Calculated properties

* isolated system of one neutral lutetium atom and one neutral tantalum atom, lowest electronic state found, unrestricted calculation: scalar-relativistic Hartree-Fock (remark: unlike r2SCAN's) number of excess majority-spin electrons at a distance of 0.45 Å 2, number of excess majority-spin electrons at a distance of 0.8 Å 0.00, number of excess majority-spin electrons at a distance of 1.4 Å 2, number of excess majority-spin electrons at a distance of 1.5 Å 2, number of excess majority-spin electrons at a distance of 1.6 Å 2, number of excess majority-spin electrons at a distance of 1.8 Å 6
* isolated system of one neutral tantalum atom and one neutral lead atom, lowest electronic state found, unrestricted calculation: scalar-relativistic MP2 (remark: unlike r2SCAN's) number of excess majority-spin electrons at a distance of 2.4 Å 5